DFT results

G-phase Al12Mn, +1.5% biaxial strain parallel to (001); HSE06 hybrid DFT; density of electronic states g(E) within roughly 0.4 eV on either side of the Fermi level: 0.211 states/eV per atom
AlAs3Ga3P [P3m1], -1% biaxial strain parallel to (10-10); GGA-PBEsol; computed energy gap: 0.73 eV